Calculated properties

film of bcc Nb(100) on cubic SrO(100) by r2SCAN+rVV10 with HSE06 band edges (remark: this method failed a lab check: a barrier's change between two metals on one substrate) -> electron barrier 0.568 eV, hole barrier 4.21 eV